Simulation summary

Formula  Symmetry  Theory  Remark  ΔE$_{mix}$ vs. Cm KBiSSe and Cm KSbSSe [meV per atom]
K4Bi3SbS4Se4  Cm  DFT-HSE06  doubtful: it includes the strain energy of another functional's geometry  1.591